crystal; system; method; remark; result
a-Ta2O5 with a surface OH coverage of 4.7 per nm²; "reaction O-H* + HfCl4 → O-HfCl3* + HCl at a full inhibitor layer of aniline (bound by aniline + OH* → C6H6N* + H2O; 3.9 per nm²), less one molecule per cell,, 1.27 nm² supercell"; rev-vdW-DF2//r²SCAN+rVV10; "not checked against measurements; one patch of a glass that a learned potential made; the slab has a lower form"; "ΔE‡ relative to the separated reactants -0.05 eV; surface reaction barrier starting from the adsorbed state 0.80 eV; transition-state energy difference between the inhibited and uninhibited surfaces (inhibited − uninhibited, each at its best site) 1.08 eV; adsorbed-product state energy with respect to the isolated reactants -0.46 eV; reaction energy from the separated reactants to the separated products -0.34 eV"
pristine monoclinic HfO2(-111); "Hf atom (in C6H18HfN3; bonded to 3 N, and to 3 O of the surface) of the adsorbed product of the step Hf(NMe2)4 → Hf(NMe2)3* + NMe2*, surface concentration Γ = 0.76 nm⁻²"; r²SCAN ΔSCF on r²SCAN+rVV10 geometries; "not checked against measurements; the product may have lower forms; less sure for a transition metal in a compound"; "Hf 4f7/2 binding energy shift relative to Hf bonded to 4 N in gas-phase Hf(NMe2)4 0.95 eV; initial-state part of the Hf 4f7/2 shift (relative to Hf bonded to 4 N in gaseous Hf(NMe2)4) 1.87 eV; final-state (screening) part of the Hf 4f7/2 shift (relative to Hf bonded to 4 N in gaseous Hf(NMe2)4) -0.92 eV"
amorphous InGaZnO_x (In/Ga/Zn molar ratio 4/2/3); "O atom (bonded to 3 In; 3.61 Å from the defect) at interstitial H (charge -1; as H on metal; nearest metals In at 1.9 Å, In at 2.1 Å, In at 3.0 Å, Zn at 3.3 Å and Ga at 3.6 Å)"; HSE06 on r²SCAN geometries; "such values missed their lab check; a learned potential made the glass; usually not the lowest form at this charge"; oxygen-17 quadrupolar coupling C_Q 6.12 MHz
SiMe3(NMe2) adsorbed on bare AlN(10-10); molecular adsorbate, areal density 1.08 nm⁻²; RPBE-D3//r²SCAN+rVV10; "not checked against measurements; at best metastable, as a reacted form is lower in r2SCAN+rVV10"; E_ad (negative values indicate attraction to the surface) -1.80 eV
gas-phase reaction Mo(CO)3 → Mo(CO)2 + CO; -; r²SCAN-D4//PBE0-D3(BJ); this method missed its lab check; bond-breaking enthalpy at 298 K 273.5 kJ/mol
SiHI2(a) → SiHI(a) + I(a) on the Mo(111) facet; -; harmonic transition-state theory on rev-vdW-DF2; "this method missed its lab check on barriers; the saddle is mainly another motion than the bond's breaking; a reactant or product has no intact minimum; further bonds break past the saddle"; "log10 of the forward rate constant in s⁻¹ at 200 °C 12.1; log10 of the forward rate constant in s⁻¹ at 300 °C 12.2; log10 of the forward rate constant in s⁻¹ at 400 °C 12.2"
bimolecular gas-phase exchange B(CH3)3 + SiH2Cl2 → BCl(CH3)2 + SiH2ClCH3; -; PBE0-D3(BJ)//ωB97X-D3(BJ); not checked against measurements; ΔH‡(298 K) relative to separated reactants on the singlet surface 148.8 kJ/mol
bond-breaking step RuO3* → RuO2* + O* on silicon-precovered ruthenium (0001), 15.7 Si nm⁻²; surface cell area 1.02 nm²; optB88-vdW//rev-vdW-DF2; "the same calculation in rev-vdW-DF2 missed its lab check on clean surfaces' barriers; the surface itself rearranges; an adsorbed state may be short-lived; the barrier may be far too high, as the path may not begin at the reactant's lowest pose; the layer is metastable; only an estimate, as no saddle converged"; activation energy from the adsorbed reactant 0.59 eV
the gas-phase dissociative ionization e⁻ + SiMe2Br2 → SiMe2Br + Br⁺ + 2 e⁻; -; r²SCAN-D4//ωB97X-D3(BJ); not checked against measurements; thermochemical onset at 0 K 15.88 eV
AlN:Mg,Zr (25 and 25 cat%, respectively), layered hexagonal structure with the layers fixed flat; stress-free, Al24Mg12Zr12N48 SQS supercell, one configuration; HSE06 on r²SCAN+rVV10 geometries; this method missed its lab check; computed band gap (counting any defect levels) 2.00 eV
Al(CH3CH(CH2)CH3)2I* on Al-terminated Al3Ti(110); -; rev-vdW-DF2; some starts fell apart, so it may be short-lived; "adsorption-induced change in zero-point energy 0 eV; q_Bader(ads) -0.95 e; ΔΦ upon adsorption (1 adsorbate per 1.87 nm²) -0.08 eV; largest harmonic frequency of the adsorbed species 3003 cm⁻¹"
the gas-phase oxidative addition W(CO)5 + Si2H6 → W(SiH3)2(CO)5; -; transition-state theory with Eckart tunneling on ωB97M-V//ωB97X-D3(BJ) (ωB97X-V for some structures); "this method missed its lab check on rates; overstated, as the saddle lies below the reactants; may be far slower at low pressure"; "log10 of the high-pressure-limit rate constant (cm³ molecule⁻¹ s⁻¹) at 100 °C -11.5; log10 of the high-pressure-limit rate constant (cm³ molecule⁻¹ s⁻¹) at 200 °C -12.0; log10 of the high-pressure-limit rate constant (cm³ molecule⁻¹ s⁻¹) at 300 °C -12.4; log10 of the high-pressure-limit rate constant (cm³ molecule⁻¹ s⁻¹) at 400 °C -12.6"